- trigonal CeLi2NaSb2 (P-3m1): r²SCAN me* 0.84 m_0
- monoclinic C6H12CaMnO12 (C2/c): r2SCAN+U+rVV10 me* 1.70 m_0